DFT results

HSE gives a Li dopant on a Cu site (Li$_\text{Cu}$) in Rh$_3$Cu (#139) (1 in 8) a density of states within about 0.4 eV of the Fermi level of 0.732 states/eV per atom.